DFT results

1. ordered CsNbTe₀.₅S₀.₅Se₂ (No. 1): HSE06 (remark: doubtful) calculated minimum direct energy gap 0.919 eV
2. BaMg<sub>5</sub>P<sub>4</sub> (P-3m1): PBEsol calculated minimum direct energy gap 1.465 eV
3. SnGeSi (C2/m), (100)-plane biaxial strain: -0.8%: HSE06 calculated minimum direct energy gap 0.890 eV, strain energy 1.567 meV/atom, mean biaxial stress (tension positive) -1.245 GPa
4. InGa<sub>2</sub>SbAs<sub>2</sub> (Imm2): HSE12 calculated minimum direct energy gap 0.671 eV, hole eff. mass (directional harmonic avg.) 0.102 m₀
5. wadsleyite (Mg<sub>2</sub>SiO<sub>4</sub>) (Imma): HSE06 calculated minimum direct energy gap 6.665 eV; vs measured: Mg2SiO4 (forsterite, Pnma): band gap = 8.4 eV (single crystal)
6. Y<sub>3</sub>ScO<sub>6</sub> (R-3), +2% strain applied along the [11-20] axis: HISS calculated minimum direct energy gap 7.003 eV
7. LiScNiSi (F-43m), (001)-plane biaxial strain: +1.2%: TASK calculated minimum direct energy gap 1.299 eV
8. InGaB<sub>2</sub>N<sub>4</sub> (I-42m), +1.6% strain applied along the [001] axis: LDA calculated minimum direct energy gap 1.897 eV